According to LMBJ, AgSe₄Sr₂Y (P2/m) has a computed largest Eg near the Fermi energy of 1.311 eV and a computed E_LUMO − E_HOMO of 1.311 eV.
At the HISS level, B₂MnO₆Sr (R3̄) shows a computed largest Eg near the Fermi energy of 4.324 eV, a computed E_LUMO − E_HOMO of 4.324 eV and a largest on-site spin moment of 2.811 Bohr magnetons.
According to HSE06, a neutral arsenic vacancy (site 3 of 4) in Al₂As₇In₅ (I4̄m2) (28-atom cell) has a computed largest Eg near the Fermi energy of 0.227 eV and a computed E_LUMO − E_HOMO of 0.000 eV.
According to r2SCAN, gallium on the cadmium site in Ag₂CdGeS₄ (Pna2₁) (1 in 4) has a computed largest Eg near the Fermi energy of 0.989 eV and a computed E_LUMO − E_HOMO of 0.000 eV. In experiments on undoped Ag2CdGeS4 (orthorhombic, Pna2_1, Pna21), the band gap is 2.32 eV.
According to HSE06, a neutral Te-on-Se antisite in KScSeTe (R3m) (28-atom cell) has a computed largest Eg near the Fermi energy of 1.657 eV and a computed E_LUMO − E_HOMO of 1.657 eV.
According to HSE06, Al₄As₅Ga₃P₂ (I4̄m2) has a computed largest Eg near the Fermi energy of 2.068 eV and a computed E_LUMO − E_HOMO of 2.068 eV.
According to r2SCAN, niobium on the zirconium site in Cl₂I₄Rb₂Zr (C2/m) (1 in 4) has a computed largest Eg near the Fermi energy of 0.853 eV and a computed E_LUMO − E_HOMO of 0.853 eV.
According to LDA, a neutral oxygen interstitial in BiK₃O₄ (P1̄) (32-atom cell) (remark: doubtful) has a computed largest Eg near the Fermi energy of 1.092 eV.